First-principles data

In2Ga2Se3Te (P3m1)
functional: PBE0@PBE
calculated band gap: 1.53 eV

InGa5N6 (Cm), ε_biax = -1% in the (001) plane
functional: PBEsol
maximum first-shell bond length around nitrogen: 2.125 Å
strain component in the direction normal to (001): 0.820 %